First-principles data

| Compound | Symmetry | Method | Result |
|---|---|---|---|
| TlVPS₅ | C2/m | r2SCAN shifted to the HSE06 gap | principal refractive index at 589 nm (axis inclined 27° to c) 2.53; refractive index along the b axis at 589 nm 2.76; refractive index for 589 nm light polarised at an angle of 38° to the a-axis 2.83 |
| K₃HgNi₂F₉ | P3̄m1 | r2SCAN+U shifted to the HSE06 gap | ordinary index no at 589 nm (E ⊥ c) 1.56; refractive index at 589 nm for light polarized along c 1.57 |
| CrCmPoO₆ | P3̄1c | r2SCAN shifted to the HSE06 gap | ordinary index no at 589 nm (E ⊥ c) 4.38; refractive index at 589 nm for light polarized along c 2.51 |
| LiGdCr₂O₈ | I4̄m2 | r2SCAN shifted to the HSE06 gap | ordinary index no at 589 nm (E ⊥ c) 2.18; refractive index at 589 nm for light polarized along c 2.31 |
| CsNi₂S₃ | P3̄m1 | r2SCAN shifted to the HSE06 gap | ordinary index no at 589 nm (E ⊥ c) 3.55; refractive index at 589 nm for light polarized along c 2.68 |
| V₃O₅F | P1̄ | r2SCAN+U shifted to the HSE06 gap | refractive index for 589 nm light polarised at an angle of 16° to the a-axis 2.18; principal refractive index at 589 nm (26° from b) 2.51; principal refractive index at 589 nm (axis inclined 39° to c) 2.80 |
| CsKAgBr₃ | P2₁/m | r2SCAN+rVV10 shifted to the HSE06 gap | principal refractive index at 589 nm (axis inclined 42° to c) 1.74; refractive index for 589 nm light polarised at an angle of 27° to the a-axis 1.75; refractive index along the b axis at 589 nm 1.76 |
| CdSn₂O₂Br₂ | C2/m | r2SCAN+rVV10 shifted to the HSE06 gap | refractive index n for 589 nm light polarised normal to (001) 2.26; refractive index along the b axis at 589 nm 2.36; refractive index at 589 nm for light polarized along a 2.48 |
| Yb(NO₃)₃ | P2₁/c | r2SCAN+rVV10 shifted to the HSE06 gap | refractive index along the b axis at 589 nm 1.63; principal refractive index at 589 nm (axis inclined 43° to c) 1.66; refractive index for 589 nm light polarised at an angle of 46° to the a-axis 1.77 |
| SrMnO₂Br | Cmcm | r2SCAN+U shifted to the HSE06 gap | refractive index at 589 nm for light polarized along a 1.90; refractive index along the b axis at 589 nm 1.77; refractive index at 589 nm for light polarized along c 1.97 |
| Bi₇Ta₃O₁₈ | P1 | r2SCAN shifted to the HSE06 gap+SOC | principal refractive index at 589 nm (axis inclined 19° to c) 2.44; principal refractive index at 589 nm (8° from b) 2.49; refractive index for 589 nm light polarised at an angle of 23° to the a-axis 2.51 |
| Cs₃Bi₂Cl₉ | P3̄m1 | r2SCAN shifted to the HSE06 gap+SOC | ordinary index no at 589 nm (E ⊥ c) 2.06; refractive index at 589 nm for light polarized along c 2.07 |